Computed values

crystal, symmetry, method, remark, highest optical phonon frequency at Γ [1/cm]
YCu3As2, P-3m1, HSE06 hybrid DFT, without LO-TO splitting, 202